Computed values

| crystal | system | method | remark | adsorption energy E_ads prior to reaction, with negative values for exothermic adsorption [eV] | product energy with respect to the separated reactants [eV] |
|---|---|---|---|---|---|
| Si0.5Ge0.5(100)-(2×1), with one H on each dimer atom | etch step (*Ge)2(*SiH)GeH + HCl(g) → (*Ge)2GeHCl + *SiH2 (HCl breaking the Ge-Si dimer bond), surface unit cell of 1.22 nm² | ωB97M-V//r2SCAN+rVV10 | not checked against measurements; one random arrangement of the alloy | -0.16 | -0.75 |